{"formula": "Ca-Zn compound CaZn", "sg": "Cmcm, No. 63", "xc": "hybrid DFT (HSE06)", "frequency of the lowest Γ-point optical mode (negative values denote imaginary frequencies) [1/cm]": 106.0}
{"formula": "GaAl3N3P", "sg": "Amm2, No. 38", "xc": "PET-OMat-S (machine-learned potential)", "frequency of the lowest Γ-point optical mode (negative values denote imaginary frequencies) [1/cm]": 115.7}
{"formula": "Zr-Ti-Au compound Zr2TiAu", "sg": "P4/mmm, No. 123", "case": "-1.6% (100) biaxial strain", "xc": "DFT-PBEsol", "frequency of the lowest Γ-point optical mode (negative values denote imaginary frequencies) [1/cm]": 92.51}
{"formula": "AuCd-type MoPt", "case": "uniaxial [001] strain of +1%, laterally clamped", "xc": "hybrid DFT (HSE06)", "frequency of the lowest Γ-point optical mode (negative values denote imaginary frequencies) [1/cm]": 96.82}
{"formula": "YClBr2", "sg": "C2/m", "case": "+2.25% biaxial strain in the (001) plane, other dimensions held", "xc": "rVV10", "frequency of the lowest Γ-point optical mode (negative values denote imaginary frequencies) [1/cm]": 38.12}
{"formula": "SnSi4Ge2C", "sg": "Cm", "xc": "PET-OMat-S (machine-learned potential)", "frequency of the lowest Γ-point optical mode (negative values denote imaginary frequencies) [1/cm]": 59.55}
{"formula": "Mg2Hg2SSe3", "sg": "P3m1, No. 156", "xc": "DFT (r2SCAN)", "frequency of the lowest Γ-point optical mode (negative values denote imaginary frequencies) [1/cm]": 21.01}
{"formula": "Cu2NiSiO4", "sg": "P2/m, No. 10", "case": "-1.6% uniaxial deformation along [001]", "xc": "MACE-MPA-0 (machine-learned potential)", "frequency of the lowest Γ-point optical mode (negative values denote imaginary frequencies) [1/cm]": 101.2}
{"formula": "Ag-Al-Sn compound Ag2AlSn", "sg": "P4/mmm, No. 123", "xc": "DFT-PBEsol", "frequency of the lowest Γ-point optical mode (negative values denote imaginary frequencies) [1/cm]": 54.67}
{"formula": "CdZn3Se2Te2", "sg": "Cm, No. 8", "xc": "DFT-PBEsol", "frequency of the lowest Γ-point optical mode (negative values denote imaginary frequencies) [1/cm]": 36.61}
{"formula": "Cd2Mg2SSe3", "sg": "P3m1, No. 156", "xc": "HSE12", "frequency of the lowest Γ-point optical mode (negative values denote imaginary frequencies) [1/cm]": 33.79}
{"formula": "gold indium telluride AuInTe2", "sg": "P1, No. 1", "case": "(001) biaxial strain, ε_∥ = +1.6%, ε_⊥ = 0", "xc": "DFT-PBEsol", "frequency of the lowest Γ-point optical mode (negative values denote imaginary frequencies) [1/cm]": 18.04}
{"formula": "beryllium silver tin telluride BeAg2SnTe4", "sg": "I-42m, No. 121", "case": "under +1.5% shear between [100] and [001]", "xc": "DFT-PBEsol", "frequency of the lowest Γ-point optical mode (negative values denote imaginary frequencies) [1/cm]": 37.18}
{"formula": "calcium copper platinum silicide CaCuPtSi2", "sg": "I-4m2, No. 119", "xc": "HSEsol", "frequency of the lowest Γ-point optical mode (negative values denote imaginary frequencies) [1/cm]": 96.07}
{"formula": "Nb-Co-Zn compound NbCo2Zn", "sg": "Fm-3m, No. 225", "case": "(001) biaxial strain, ε_∥ = +2.4%, ε_⊥ = 0", "xc": "PET-OMat-S (machine-learned potential)", "frequency of the lowest Γ-point optical mode (negative values denote imaginary frequencies) [1/cm]": 177.3}
{"formula": "rubidium iridium selenide RbIrSe2", "sg": "P-3m1, No. 164", "xc": "PET-OMat-S (machine-learned potential)", "frequency of the lowest Γ-point optical mode (negative values denote imaginary frequencies) [1/cm]": 61.47, "average κ_L at room temperature [W/m-K]": 8.332, "κ_L perpendicular to c at room temperature [W/m-K]": 11.45, "κ_ph ∥ c at room temperature [W/m-K]": 2.094, "isotopically pure lattice thermal conductivity κ_pure at room temperature, averaged over x, y and z [W/m-K]": 8.566}
{"formula": "zirconium molybdenum selenide ZrMoSe4", "sg": "P-6m2, No. 187", "case": "with the lattice vectors of TiMoSe4", "xc": "r²SCAN+rVV10", "frequency of the lowest Γ-point optical mode (negative values denote imaginary frequencies) [1/cm]": 23.64}
{"formula": "KIrSe2", "sg": "P-3m1", "xc": "DFT-PBEsol", "frequency of the lowest Γ-point optical mode (negative values denote imaginary frequencies) [1/cm]": 95.33}
{"formula": "MgCaO2", "sg": "R-3m", "case": "-0.8% biaxial strain in the (0001) plane", "xc": "DFT (r2SCAN)", "frequency of the lowest Γ-point optical mode (negative values denote imaginary frequencies) [1/cm]": 215.8, "⟨ε_∞⟩": 3.383, "mean long-wavelength refractive index": 1.839, "birefringence Δn (n_e − n_o)": 0.004}
{"formula": "gallium aluminum nitride Ga3AlN4", "sg": "R3m, No. 160", "xc": "hybrid DFT (HSE06)", "frequency of the lowest Γ-point optical mode (negative values denote imaginary frequencies) [1/cm]": 108.6}
{"formula": "B11 TiAu", "sg": "P4/nmm", "xc": "HSE12", "frequency of the lowest Γ-point optical mode (negative values denote imaginary frequencies) [1/cm]": 108.5}
{"formula": "Sr-Zn-Pt-Sn compound SrZnPt2Sn", "sg": "I-4m2, No. 119", "xc": "GAM", "frequency of the lowest Γ-point optical mode (negative values denote imaginary frequencies) [1/cm]": 69.41}
{"formula": "barium strontium tungsten oxide Ba2SrWO6", "sg": "Fm-3m, No. 225", "case": "with the lattice vectors of Ba2CaWO6", "xc": "DFT-PBEsol", "frequency of the lowest Γ-point optical mode (negative values denote imaginary frequencies) [1/cm]": -173.3, "⟨ε_∞⟩": 4.588, "mean long-wavelength refractive index": 2.142, "birefringence Δn (n_e − n_o)": 0.000}
{"formula": "PbGeO4", "sg": "Pnc2, No. 30", "xc": "DFT (r2SCAN)", "frequency of the lowest Γ-point optical mode (negative values denote imaginary frequencies) [1/cm]": 96.18}